Relaxed structures from a DFT study of interstitial O near the interface of amorphous Al2O3 on amorphous In3GaZn2O8

They can include metastable forms and reference structures, such as a clean host or a free molecule. Learned potentials proposed many of the starting structures, and made any amorphous part.

A periodic cell (Al52Ga10In30O159Zn20), relaxed in r2SCAN:
271
Lattice="11 0 0 0 11 0 0 0 26.1985" pbc="T T T"
O 0.341 10.043 0.193
O 7.532 9.417 0.262
In 8.285 3.461 0.402
O 5.461 7.097 0.503
In 2.575 3.662 0.676
Zn 3.604 0.281 0.782
Zn 6.988 0.193 0.851
O 9.303 5.107 1.048
O 5.969 3.122 1.125
Ga 5.742 5.225 1.057
In 3.425 7.39 1.104
O 1.281 7.69 1.132
In 9.402 9.058 1.09
O 3.863 5.158 1.437
In 0.143 5.943 1.451
Zn 0.064 2.345 1.608
O 9.193 2.175 1.724
O 3.271 9.608 1.738
Zn 1.333 9.703 1.944
O 3.305 1.956 1.95
O 1.055 3.905 2.287
O 5.859 0.066 2.444
O 9.45 7.451 2.417
O 0.867 0.737 2.579
O 8.848 10.478 2.569
O 6.541 5.64 2.737
Zn 8.477 5.685 2.707
In 5.346 2.081 2.794
O 3.926 7.216 3.158
Zn 4.13 5.146 3.431
Ga 10.319 0.046 3.52
Ga 2.342 1.483 3.498
Zn 8.883 2.693 3.541
O 0.583 6.46 3.62
O 0.246 9.394 3.63
In 4.28 9.403 3.576
O 7.173 1.932 3.945
O 9.448 4.468 4.03
Ga 10.204 7.691 4.124
O 4.737 3.489 4.202
O 6.156 8.879 4.21
In 7.263 10.662 4.164
O 3.535 0.302 4.302
In 0.654 4.378 4.333
Zn 2.318 7.075 4.315
O 10.053 1.465 4.611
In 6.436 6.851 4.589
O 2.664 5.241 4.831
O 1.784 2.534 4.904
O 8.554 7.097 5.027
O 2.953 8.667 5.234
Zn 1.191 9.455 5.373
In 6.323 2.846 5.633
O 8.854 10.134 5.575
O 6.86 4.965 5.69
O 10.862 8.06 5.901
O 6.344 0.46 5.99
Zn 4.311 0.475 6.06
In 8.971 4.963 6.076
In 3.147 3.867 6.22
O 0.125 4.812 6.321
O 5.16 6.897 6.277
In 9.176 1.015 6.484
Zn 1.193 1.554 6.54
O 4.521 2.351 6.621
O 8.142 2.923 6.752
In 8.894 8.383 6.86
O 1.191 10.623 6.86
Zn 0.4 6.539 7.081
In 3.897 8.227 7.14
Zn 5.872 5.453 7.33
O 10.628 1.958 7.528
O 4.3 10.274 7.62
O 9.376 6.398 7.667
O 2.13 2.811 7.75
O 1.796 7.732 7.881
O 7.171 8.711 7.992
In 6.437 10.734 8.008
O 4.177 4.699 8.087
Ga 0.942 9.444 8.22
O 8.366 0.525 8.387
In 4.006 2.528 8.715
O 10.184 9.127 8.785
O 5.956 1.694 8.916
In 7.789 2.752 8.857
O 6.837 4.803 8.927
In 0.388 3.005 9.109
Zn 8.646 5.579 9.268
O 4.378 8.011 9.254
O 9.453 3.831 9.712
Zn 2.287 7.486 9.83
O 1.816 9.636 9.845
In 6.57 8.152 9.929
In 3.954 10.095 9.871
O 3.26 1.064 10.011
In 4.829 5.194 10.065
In 9.274 0.062 10.18
O 6.078 10.197 10.188
Ga 10.164 8.035 10.342
O 10.86 1.331 10.393
O 1.839 3.728 10.401
O 8.511 7.184 10.416
O 0.535 6.888 10.624
Zn 1.499 0.421 10.675
O 4.637 3.238 10.725
Zn 5.965 1.62 10.923
O 7.961 1.657 10.877
O 3.21 6.297 11.072
O 6.019 6.486 11.171
O 9.856 9.503 11.514
Ga 3.006 2.738 11.575
In 9.239 2.941 11.863
In 1.433 5.297 11.858
O 3.727 9.536 12.005
Zn 7.879 6.376 12.152
O 2.101 1.284 12.331
In 4.486 7.479 12.307
O 10.839 4.011 12.443
O 7.957 4.521 12.599
O 5.295 1.238 12.683
O 6.244 8.584 12.67
Zn 5.508 10.355 12.788
O 2.9 4.068 12.856
O 10.007 1.396 13.294
Ga 9.915 8.964 13.298
O 8.696 7.565 13.497
Ga 0.826 1.448 13.606
In 2.447 9.49 13.642
O 0.619 8.385 13.719
O 0.915 5.666 14.036
O 3.384 7.554 14.004
Ga 5.882 2.058 14.197
O 5.671 3.904 14.234
Al 10.952 4.231 14.172
Al 7.516 4.217 14.282
Zn 3.833 4.48 14.381
O 7.693 2.416 14.462
In 7.13 8.531 14.572
O 1.287 10.955 14.58
O 0.921 2.883 14.746
O 6.347 10.481 14.663
O 9.392 9.926 14.814
Al 0.744 7.106 14.945
O 9.433 4.501 15.048
In 9.138 1.084 15.212
O 7.264 5.716 15.34
O 3.052 9.416 15.719
Al 3.626 7.666 15.847
O 5.233 1.593 15.925
O 4.029 5.793 15.89
Al 8.952 5.995 15.946
O 10.198 7.272 15.853
O 5.604 7.707 15.921
O 1.907 6.923 16.227
Al 6.138 0.089 16.283
O 2.993 3.55 16.282
Al 9.752 8.976 16.31
Al 1.8 10.546 16.273
Al 5.749 5.878 16.375
Al 1.212 2.662 16.514
O 8.064 8.476 16.618
O 10.371 2.08 16.693
Al 2.354 5.22 16.68
O 7.821 0.412 16.794
O 2.05 1.164 16.878
O 0.261 9.752 16.948
Al 4.522 2.889 16.954
O 0.623 4.352 17.014
O 5.712 4.208 17.211
Al 9.754 3.615 17.367
O 5.476 9.878 17.377
O 8.864 5.2 17.529
Al 6.509 8.305 17.473
O 8.017 2.918 17.808
O 3.834 7.795 17.846
O 6.588 6.445 17.948
Al 7.239 4.489 18.102
O 2.562 10.295 18.23
Al 7.898 1.266 18.34
Al 4.064 9.45 18.329
O 2.517 5.345 18.436
O 4.185 2.064 18.456
Al 2.516 1.173 18.721
Al 0.805 9.679 18.694
O 1.406 2.622 18.779
Al 2.663 7.015 18.909
Al 1.065 4.421 19.066
O 6.442 0.652 19.154
O 10.177 3.545 19.163
O 1.286 8.049 19.16
O 6.78 8.598 19.23
O 10.123 9.157 19.296
O 9.297 0.951 19.383
O 0.003 5.812 19.433
Al 10.866 1.91 19.542
O 0.755 0.267 19.578
Al 7.178 6.868 19.67
O 7.462 4.799 19.854
Al 9.397 5.089 19.935
Al 10.619 7.493 19.903
Al 5.051 1.609 19.974
O 8.885 6.865 20.018
O 4.497 9.441 20.123
Al 6.346 10.072 20.258
Al 9.464 10.427 20.282
O 3.317 0.957 20.421
O 3.389 6.867 20.509
O 5.917 2.888 20.946
O 1.778 4.373 20.874
O 5.905 6.471 20.851
O 7.94 10.237 21.053
Al 4.782 7.843 21.236
O 0.424 1.986 21.273
Al 6.089 4.702 21.287
O 5.547 0.433 21.39
Al 0.931 0.279 21.532
O 2.027 9.879 21.532
Al 3.748 10.55 21.49
O 9.786 4.677 21.614
Al 2.915 5.545 21.566
O 0.084 7.482 21.629
O 10.378 10.484 21.777
O 6.094 8.842 21.973
Al 1.382 3.158 22.096
O 4.348 4.628 22.061
Al 6.461 1.771 22.305
Al 1.645 8.211 22.344
Al 0.069 5.781 22.51
O 3.577 8.351 22.55
Al 7.497 9.596 22.625
O 8.146 2.3 22.688
O 7.124 4.855 22.843
O 1.866 6.356 22.754
O 2.809 2.599 23.029
Al 8.792 4.113 22.977
O 0.597 4.097 23.326
O 3.962 10.989 23.303
O 1.097 0.591 23.416
O 8.89 8.861 23.435
Al 10.333 9.931 23.42
O 7.01 0.079 23.576
Al 4.173 3.637 23.596
O 5.587 2.488 23.718
O 9.747 5.881 23.753
O 4.949 6.503 23.824
O 0.712 8.867 23.847
Al 2.72 1.056 23.93
Al 8.527 1.477 24.241
Al 4.012 8.015 24.186
Al 6.49 5.663 24.296
Al 5.395 10.767 24.323
Al 9.133 7.351 24.403
O 9.833 0.287 24.526
O 9.335 3.334 24.596
O 4.521 5.247 24.557
O 7.425 7.111 24.787
O 5.324 9.061 24.789
Al 0.07 3.812 24.963
Al 0.556 0.569 25.291
O 2.735 7.999 25.335
O 3.934 3.102 25.381
O 2.359 0.575 25.563
Al 5.643 2.425 25.619
Al 0.94 8.396 25.61
O 7.46 1.724 25.66
O 6.762 4.677 25.715
O 10.18 7.779 25.747
O 5.203 0.643 25.847
O 0.446 2.282 25.847
Al 6.483 8.197 25.83
O 1.034 4.896 25.98

A periodic cell (Al52Ga10In30O159Zn20), relaxed in r2SCAN:
271
Lattice="11 0 0 0 11 0 0 0 26.1985" pbc="T T T"
O 0.341 10.043 0.194
O 7.532 9.418 0.262
In 8.281 3.462 0.406
O 5.46 7.1 0.504
In 2.576 3.662 0.678
Zn 3.604 0.28 0.783
Zn 6.989 0.194 0.851
O 9.304 5.106 1.048
O 5.971 3.121 1.124
Ga 5.742 5.228 1.058
In 3.425 7.39 1.105
O 1.28 7.691 1.133
In 9.401 9.058 1.091
O 3.864 5.157 1.438
In 0.143 5.943 1.452
Zn 0.063 2.344 1.609
O 9.193 2.175 1.724
O 3.271 9.608 1.738
Zn 1.333 9.704 1.945
O 3.306 1.956 1.951
O 1.055 3.903 2.288
O 5.86 0.066 2.444
O 9.451 7.45 2.417
O 0.867 0.737 2.58
O 8.85 10.478 2.57
O 6.543 5.64 2.738
Zn 8.478 5.685 2.708
In 5.347 2.081 2.794
O 3.926 7.215 3.159
Zn 4.13 5.145 3.432
Ga 10.32 0.045 3.522
Ga 2.343 1.482 3.498
Zn 8.884 2.692 3.542
O 0.584 6.458 3.621
O 0.247 9.393 3.631
In 4.28 9.402 3.577
O 7.174 1.931 3.946
O 9.449 4.467 4.031
Ga 10.205 7.69 4.125
O 4.739 3.489 4.202
O 6.156 8.879 4.21
In 7.263 10.661 4.164
O 3.536 0.301 4.303
In 0.655 4.377 4.333
Zn 2.319 7.074 4.316
O 10.055 1.465 4.612
In 6.437 6.85 4.59
O 2.665 5.24 4.832
O 1.785 2.534 4.905
O 8.555 7.097 5.027
O 2.954 8.666 5.235
Zn 1.192 9.454 5.374
In 6.323 2.846 5.633
O 8.855 10.134 5.575
O 6.861 4.965 5.691
O 10.863 8.059 5.902
O 6.346 0.46 5.991
Zn 4.312 0.474 6.06
In 8.972 4.962 6.077
In 3.147 3.866 6.221
O 0.126 4.811 6.322
O 5.16 6.896 6.277
In 9.176 1.015 6.484
Zn 1.194 1.552 6.541
O 4.522 2.351 6.621
O 8.142 2.922 6.753
In 8.895 8.382 6.859
O 1.192 10.622 6.861
Zn 0.401 6.538 7.081
In 3.897 8.226 7.141
Zn 5.873 5.452 7.33
O 10.629 1.956 7.529
O 4.301 10.273 7.62
O 9.377 6.397 7.667
O 2.131 2.81 7.752
O 1.797 7.731 7.881
O 7.172 8.71 7.991
In 6.438 10.733 8.008
O 4.177 4.698 8.088
Ga 0.943 9.443 8.22
O 8.367 0.525 8.388
In 4.007 2.527 8.716
O 10.185 9.125 8.784
O 5.957 1.693 8.917
In 7.789 2.752 8.857
O 6.837 4.803 8.928
In 0.389 3.003 9.11
Zn 8.647 5.578 9.268
O 4.379 8.009 9.254
O 9.453 3.83 9.712
Zn 2.288 7.486 9.83
O 1.817 9.635 9.845
In 6.57 8.151 9.928
In 3.956 10.095 9.871
O 3.261 1.063 10.013
In 4.829 5.194 10.066
In 9.274 0.062 10.181
O 6.079 10.195 10.187
Ga 10.164 8.034 10.342
O 10.861 1.33 10.393
O 1.839 3.728 10.402
O 8.511 7.184 10.416
O 0.535 6.887 10.625
Zn 1.5 0.42 10.676
O 4.637 3.238 10.725
Zn 5.965 1.62 10.924
O 7.961 1.657 10.878
O 3.21 6.297 11.072
O 6.019 6.486 11.172
O 9.855 9.502 11.514
Ga 3.007 2.738 11.575
In 9.237 2.942 11.863
In 1.433 5.297 11.857
O 3.727 9.537 12.005
Zn 7.878 6.376 12.152
O 2.101 1.284 12.332
In 4.486 7.48 12.307
O 10.839 4.011 12.442
O 7.955 4.521 12.599
O 5.295 1.238 12.683
O 6.244 8.585 12.671
Zn 5.507 10.355 12.789
O 2.899 4.068 12.856
O 10.007 1.397 13.294
Ga 9.915 8.965 13.298
O 8.695 7.565 13.498
Ga 0.826 1.45 13.606
In 2.446 9.492 13.642
O 0.618 8.387 13.719
O 0.915 5.667 14.036
O 3.384 7.556 14.004
Ga 5.881 2.058 14.198
O 5.67 3.905 14.234
Al 10.952 4.231 14.171
Al 7.515 4.218 14.282
Zn 3.832 4.48 14.381
O 7.692 2.417 14.463
In 7.129 8.531 14.573
O 1.286 10.957 14.581
O 0.92 2.884 14.746
O 6.346 10.482 14.664
O 9.39 9.927 14.814
Al 0.743 7.107 14.945
O 9.432 4.502 15.046
In 9.137 1.084 15.212
O 7.263 5.717 15.34
O 3.051 9.418 15.719
Al 3.625 7.667 15.847
O 5.232 1.594 15.926
O 4.028 5.793 15.89
Al 8.951 5.997 15.945
O 10.197 7.273 15.852
O 5.603 7.708 15.921
O 1.906 6.924 16.227
Al 6.137 0.09 16.284
O 2.993 3.551 16.283
Al 9.751 8.977 16.31
Al 1.8 10.547 16.273
Al 5.748 5.879 16.375
Al 1.211 2.663 16.514
O 8.064 8.477 16.619
O 10.37 2.082 16.693
Al 2.353 5.221 16.68
O 7.821 0.413 16.794
O 2.048 1.165 16.879
O 0.26 9.754 16.949
Al 4.521 2.89 16.955
O 0.623 4.353 17.014
O 5.712 4.209 17.211
Al 9.753 3.615 17.368
O 5.475 9.879 17.378
O 8.863 5.201 17.528
Al 6.509 8.306 17.474
O 8.016 2.92 17.808
O 3.833 7.796 17.846
O 6.587 6.446 17.948
Al 7.239 4.49 18.102
O 2.561 10.296 18.231
Al 7.897 1.267 18.341
Al 4.062 9.451 18.33
O 2.515 5.346 18.436
O 4.184 2.066 18.458
Al 2.515 1.175 18.723
Al 0.804 9.681 18.694
O 1.405 2.624 18.78
Al 2.662 7.016 18.909
Al 1.065 4.423 19.067
O 6.441 0.653 19.154
O 10.177 3.547 19.164
O 1.286 8.051 19.16
O 6.779 8.598 19.231
O 10.122 9.159 19.297
O 9.297 0.952 19.384
O 0.002 5.813 19.433
Al 10.866 1.911 19.544
O 0.754 0.269 19.578
Al 7.177 6.868 19.671
O 7.462 4.8 19.854
Al 9.396 5.091 19.936
Al 10.618 7.494 19.903
Al 5.051 1.61 19.976
O 8.884 6.866 20.019
O 4.496 9.441 20.123
Al 6.346 10.073 20.258
Al 9.464 10.429 20.282
O 3.315 0.958 20.422
O 3.388 6.868 20.509
O 5.918 2.887 20.948
O 1.777 4.375 20.876
O 5.903 6.471 20.852
O 7.939 10.238 21.053
Al 4.782 7.843 21.236
O 0.424 1.987 21.274
Al 6.088 4.701 21.288
O 5.545 0.433 21.389
Al 0.931 0.281 21.533
O 2.027 9.88 21.532
Al 3.747 10.551 21.491
O 9.787 4.678 21.615
Al 2.914 5.547 21.567
O 0.084 7.483 21.629
O 10.378 10.486 21.777
O 6.094 8.842 21.972
Al 1.381 3.159 22.098
O 4.347 4.628 22.062
Al 6.462 1.768 22.308
Al 1.644 8.212 22.345
Al 0.068 5.783 22.511
O 3.577 8.352 22.55
Al 7.496 9.598 22.625
O 8.146 2.302 22.689
O 7.123 4.857 22.845
O 1.866 6.357 22.756
O 2.808 2.6 23.031
Al 8.792 4.115 22.977
O 0.595 4.098 23.328
O 3.961 10.99 23.303
O 1.097 0.592 23.417
O 8.889 8.864 23.436
Al 10.333 9.934 23.421
O 7.006 0.081 23.572
Al 4.173 3.638 23.598
O 5.586 2.489 23.719
O 9.745 5.883 23.753
O 4.949 6.502 23.826
O 0.711 8.868 23.847
Al 2.72 1.058 23.931
Al 8.533 1.486 24.244
Al 4.011 8.015 24.186
Al 6.491 5.665 24.297
Al 5.394 10.767 24.323
Al 9.132 7.354 24.403
O 9.834 0.29 24.527
O 9.335 3.335 24.597
O 4.52 5.247 24.558
O 7.424 7.115 24.787
O 5.323 9.062 24.789
Al 0.07 3.813 24.966
Al 0.557 0.569 25.292
O 2.734 7.999 25.335
O 3.933 3.101 25.382
O 2.36 0.575 25.564
Al 5.642 2.423 25.619
Al 0.94 8.398 25.61
O 7.46 1.725 25.659
O 6.763 4.682 25.717
O 10.179 7.78 25.747
O 5.203 0.643 25.847
O 0.447 2.283 25.848
Al 6.482 8.199 25.83
O 1.035 4.896 25.981

A periodic cell (Al52Ga10In30O159Zn20, charge +1, net moment 1 μB), relaxed in r2SCAN:
271
Lattice="11 0 0 0 11 0 0 0 26.1985" pbc="T T T"
O 7.568 9.474 0.24
In 8.25 3.497 0.347
O 5.63 7.154 0.58
O 0.047 10.432 0.579
Zn 3.498 0.373 0.75
In 2.625 3.725 0.659
Zn 6.891 0.181 0.875
O 9.358 5.142 0.954
Ga 5.763 5.264 1.028
O 5.968 3.172 1.129
In 3.587 7.52 1.094
O 1.422 7.729 1.103
In 9.41 9.195 1.112
O 3.888 5.247 1.391
In 0.068 6.19 1.573
O 9.159 2.294 1.744
Zn 10.993 2.696 1.697
O 3.246 9.727 1.751
O 3.298 2.071 1.913
Zn 1.31 9.66 1.872
O 1.093 4.221 2.199
O 9.453 7.526 2.423
O 5.806 0.12 2.476
O 0.831 1.064 2.58
O 8.782 10.564 2.638
O 6.569 5.637 2.726
Zn 8.482 5.71 2.656
In 5.338 2.148 2.81
O 3.978 7.306 3.162
Ga 10.337 0.22 3.381
Zn 4.131 5.232 3.407
Ga 2.34 1.616 3.498
Zn 8.845 2.768 3.588
O 0.241 9.549 3.598
In 4.295 9.543 3.573
O 0.583 6.64 3.676
O 7.143 2.002 3.959
O 9.486 4.552 3.989
O 4.709 3.573 4.195
Ga 10.163 7.839 4.17
O 6.147 8.95 4.226
In 7.273 10.722 4.209
O 3.526 0.442 4.296
In 0.681 4.537 4.329
Zn 2.361 7.205 4.317
O 10.007 1.511 4.622
In 6.431 6.918 4.565
O 2.676 5.362 4.824
O 1.77 2.688 4.891
O 8.545 7.175 5.036
O 2.957 8.806 5.229
Zn 1.178 9.585 5.35
In 6.309 2.906 5.654
O 6.864 5.029 5.679
O 8.781 10.164 5.673
O 10.847 8.196 5.925
O 6.311 0.528 5.999
Zn 4.29 0.541 6.071
In 8.972 5.03 6.063
In 3.154 3.974 6.215
O 0.12 4.919 6.305
O 5.148 6.952 6.263
In 9.185 1.046 6.497
Zn 1.172 1.674 6.51
O 4.493 2.425 6.609
O 8.148 2.977 6.743
In 8.863 8.437 6.92
O 1.128 10.741 6.859
Zn 0.39 6.642 7.066
In 3.904 8.294 7.141
Zn 5.877 5.527 7.324
O 10.613 2.108 7.484
O 4.285 10.337 7.624
O 2.112 2.894 7.736
O 9.368 6.455 7.668
O 1.801 7.81 7.861
In 6.434 10.779 8.009
O 4.176 4.756 8.07
O 7.147 8.758 8.071
Ga 0.929 9.513 8.2
O 8.373 0.58 8.394
In 3.994 2.568 8.703
O 10.179 9.171 8.797
O 5.951 1.74 8.887
In 7.786 2.79 8.855
O 6.83 4.84 8.901
In 0.376 3.066 9.13
Zn 8.632 5.622 9.261
O 4.366 8.07 9.268
O 9.437 3.874 9.715
Zn 2.298 7.521 9.815
O 1.798 9.685 9.831
In 3.933 10.138 9.876
O 3.237 1.112 10
In 6.57 8.227 10.028
In 4.836 5.206 10.059
In 9.262 0.072 10.191
O 6.051 10.289 10.214
Ga 10.178 8.056 10.343
O 10.842 1.362 10.353
O 1.853 3.751 10.394
O 8.519 7.212 10.428
O 0.552 6.91 10.613
Zn 1.474 0.452 10.669
O 4.643 3.25 10.709
Zn 5.962 1.598 10.903
O 7.955 1.668 10.874
O 3.212 6.305 11.05
O 6.032 6.477 11.169
O 9.867 9.517 11.524
Ga 3.014 2.736 11.562
In 9.241 2.932 11.864
In 1.441 5.308 11.858
O 3.719 9.523 12.002
Zn 7.9 6.344 12.138
O 2.09 1.291 12.318
In 4.493 7.468 12.29
O 10.853 3.994 12.43
O 7.963 4.501 12.607
O 6.266 8.597 12.594
O 5.28 1.24 12.673
O 2.905 4.065 12.844
Zn 5.495 10.356 12.771
O 10.009 1.378 13.293
Ga 9.916 8.946 13.298
O 8.692 7.546 13.487
Ga 0.829 1.418 13.607
In 2.441 9.432 13.63
O 0.612 8.34 13.726
O 0.921 5.63 14.04
O 3.404 7.496 13.992
Ga 5.869 2.042 14.192
O 5.675 3.887 14.244
Al 10.959 4.193 14.163
Al 7.523 4.182 14.286
Zn 3.845 4.484 14.355
O 7.685 2.38 14.462
In 7.115 8.486 14.545
O 6.313 10.417 14.646
O 1.295 10.912 14.558
O 0.917 2.846 14.756
O 9.392 9.899 14.815
Al 0.74 7.063 14.955
O 9.443 4.454 15.052
In 9.132 1.05 15.21
O 7.275 5.665 15.357
O 3.057 9.356 15.7
Al 3.635 7.61 15.838
O 5.222 1.544 15.912
O 4.033 5.737 15.896
O 10.196 7.219 15.861
O 5.612 7.649 15.913
Al 8.959 5.939 15.963
O 1.915 6.869 16.227
Al 1.805 10.486 16.245
Al 6.117 0.032 16.262
O 2.982 3.494 16.297
Al 9.747 8.927 16.298
Al 5.755 5.817 16.378
Al 1.217 2.608 16.521
O 8.064 8.427 16.602
O 10.374 2.021 16.709
Al 2.36 5.166 16.68
O 7.796 0.361 16.777
O 2.047 1.095 16.866
O 0.275 9.68 16.919
Al 4.512 2.83 16.952
O 0.617 4.295 17.048
O 5.707 4.146 17.224
Al 9.755 3.554 17.38
O 5.486 9.82 17.379
O 8.868 5.136 17.546
Al 6.524 8.251 17.466
O 8.016 2.847 17.814
O 3.857 7.726 17.849
O 6.597 6.381 17.954
Al 7.241 4.416 18.105
O 2.58 10.209 18.214
Al 7.883 1.189 18.334
Al 4.086 9.378 18.34
O 4.175 1.978 18.446
O 2.528 5.277 18.44
Al 2.506 1.083 18.696
Al 0.82 9.58 18.652
O 1.401 2.545 18.765
Al 2.696 6.941 18.915
Al 1.083 4.34 19.056
O 1.294 7.951 19.139
O 6.446 0.576 19.194
O 10.159 3.469 19.192
O 6.819 8.534 19.228
O 10.128 9.064 19.257
O 9.297 0.847 19.35
O 0.77 0.19 19.506
Al 10.85 1.823 19.497
O 0.019 5.711 19.497
Al 7.187 6.803 19.664
O 7.471 4.697 19.869
Al 10.633 7.412 19.883
Al 5.023 1.503 19.954
Al 9.396 5.012 19.961
O 8.894 6.785 20.026
O 4.534 9.34 20.134
Al 6.369 9.968 20.299
Al 9.452 10.323 20.257
O 3.305 0.847 20.412
O 3.421 6.771 20.518
O 5.906 6.369 20.839
O 5.856 2.805 20.948
O 1.829 4.254 20.87
O 7.953 10.208 21.09
O 0.397 1.883 21.232
Al 6.086 4.619 21.279
Al 4.827 7.756 21.267
Al 0.947 0.153 21.389
O 5.512 0.322 21.416
O 2.05 9.741 21.431
Al 3.751 10.432 21.498
Al 2.947 5.442 21.559
O 0.116 7.391 21.615
O 9.73 4.669 21.699
O 10.409 10.34 21.707
O 6.196 8.741 21.96
Al 1.353 3.042 22.07
O 4.337 4.539 22.193
Al 6.422 1.646 22.256
Al 1.707 8.153 22.319
Al 0.104 5.722 22.505
O 3.638 8.292 22.549
O 8.113 2.135 22.624
O 1.888 6.302 22.689
Al 7.59 9.514 22.671
Al 8.66 3.846 22.835
O 7.13 4.77 22.791
O 2.724 2.369 23.018
O 1.024 0.313 23.252
O 0.651 4.047 23.293
O 3.904 10.882 23.349
Al 10.586 10.052 23.444
Al 4.106 3.353 23.497
O 9.051 8.922 23.517
O 7.041 0.031 23.603
O 5.555 2.325 23.684
Al 2.528 0.814 23.903
O 0.802 8.722 23.853
O 10.143 5.917 24.011
O 5.063 6.448 24.017
Al 8.387 1.294 24.221
Al 6.587 5.732 24.205
Al 4.23 7.932 24.157
Al 5.376 10.792 24.348
O 9.197 3.432 24.503
Al 9.351 7.408 24.473
O 9.876 0.393 24.567
Al 10.829 4.125 24.831
O 7.636 7.069 24.807
O 5.487 9.083 24.75
O 1.744 6.117 25.185
O 3.991 3.379 25.284
O 2.984 8.207 25.348
Al 1.173 7.919 25.447
O 2.128 0.731 25.592
Al 5.648 2.534 25.6
O 6.598 4.603 25.571
Al 0.319 0.818 25.677
O 7.419 1.728 25.657
O 5.104 0.732 25.839
Al 6.612 8.182 25.78
O 0.324 2.635 25.896
O 1.048 5.104 25.906
O 10.332 7.843 25.87
